First-principles data

[GGA-PBEsol] Ga2Sc (P21/m, No. 11): density of states within about 0.4 eV of the Fermi level = 0.580 states/eV per atom, highest zone-centre vibration of the computed cell = 272.7 cm⁻¹
[r²SCAN] Ni2VNb (Imma, No. 74): density of states within about 0.4 eV of the Fermi level = 0.790 states/eV per atom, highest zone-centre vibration of the computed cell = 280.2 cm⁻¹, energy of mixing from NbNi and VNi in the P4/nmm structure = 38.35 meV/atom
[PBEsol+SOC] IrCoBaO6 (P312, No. 149): density of states within about 0.4 eV of the Fermi level = 0.535 states/eV per atom
[GGA-PBEsol] Ir6Ti4LaCa (I4/mmm, No. 139): density of states within about 0.4 eV of the Fermi level = 0.591 states/eV per atom, shear modulus (Hill average) = 73.45 GPa, Young's modulus (Hill average) = 193.1 GPa, highest zone-centre vibration of the computed cell = 328.3 cm⁻¹, energy of mixing from CaTi2Ir3 and LaTi2Ir3 in the P4/mmm structure = 8.532 meV/atom, Poisson's ratio (Hill average) = 0.315
[HISS] RuGe2 (I4/mcm, No. 140): density of states within about 0.4 eV of the Fermi level = 0.344 states/eV per atom, highest zone-centre vibration of the computed cell = 301.8 cm⁻¹
[HSE06] HfTe (Pnma): density of states within about 0.4 eV of the Fermi level = 0.284 states/eV per atom
[r2SCAN+D3(BJ)] TiZrTe6 (Pm, No. 6): density of states within about 0.4 eV of the Fermi level = 0.280 states/eV per atom, highest zone-centre vibration of the computed cell = 258.0 cm⁻¹, energy of mixing from ZrTe3 and TiTe3 in the P21/m structure = 4.781 meV/atom
[r²SCAN] LaCaBa10 (I4/mmm, No. 139): density of states within about 0.4 eV of the Fermi level = 1.452 states/eV per atom
[LDA+U] ErPdBi (F-43m) (remark: doubtful): density of states within about 0.4 eV of the Fermi level = 1.438 states/eV per atom, spin polarisation near the Fermi level = -94.20 %
[rev-vdW-DF2] La2MgN2 (Fmmm, No. 69): density of states within about 0.4 eV of the Fermi level = 0.366 states/eV per atom
[optB88-vdW] RuIrLa4Ca4 (I4/mmm, No. 139): density of states within about 0.4 eV of the Fermi level = 0.924 states/eV per atom
[PBEsol+D3(BJ)] ZnAu2 (C2/m, No. 12): density of states within about 0.4 eV of the Fermi level = 0.270 states/eV per atom
[r2SCAN+SOC] Zn2CuLi (Immm, No. 71): density of states within about 0.4 eV of the Fermi level = 0.250 states/eV per atom
[HSE06] Zn4Au2Pt3Rh3 (I4/mmm, No. 139), uniaxially strained by -1.6% along [001]: density of states within about 0.4 eV of the Fermi level = 0.448 states/eV per atom, energy relative to the unstrained cell = 0.827 meV/atom, uniaxial stress, positive in tension = -0.764 GPa
[HSE06] Ag4BC (P4/mmm, No. 123): density of states within about 0.4 eV of the Fermi level = 0.393 states/eV per atom
[MS-PBEl] GeSn2 (P3m1, No. 156), uniaxially strained by +3% along [0001]: density of states within about 0.4 eV of the Fermi level = 0.151 states/eV per atom